| formula | space group | case | method | mh* (harmonic average over directions) [m₀] |
|---|---|---|---|---|
| cubic boron monoarsenide | F4̄3m, cubic | ε_biax = +1.5% in the (001) plane | revPBE | 0.221 |
| zinc-blende aluminium arsenide | - | uniaxial [110] strain of -3.6% | PBEsol+D3 | 0.233 |
| Ga2AlPAs2 | I-4m2 | - | PBE+D2 | 0.177 |
| LiBaAs | P6̄m2, hexagonal | at 0.5 GPa | LDA (VWN) | 0.133 |